First-principles data

Task: estimate the HSE06 ΔSCF on r2SCAN geometries result for an In atom (neighbours O at 2.12, 2.15, 2.17, 2.25 and 2.43 Å; H at 1.91 Å; nearest metal Zn at 3.01 Å; 1.91 Å from the defect) at an O vacancy holding two H (charge 0; as two H on metals; the missing O was bonded to 2 In and 1 Ga; nearest metals Ga at 1.7 Å, In at 2.0 Å, In at 2.4 Å, Ga at 3.3 Å and Zn at 3.8 Å) in amorphous InGaZnO4 of low density (4.75 g/cm³) (remark: not checked against measurements; a learned potential made the glass).
Answer: In 3d core-level binding energy shift relative to the In average in the defect-free film -0.16 eV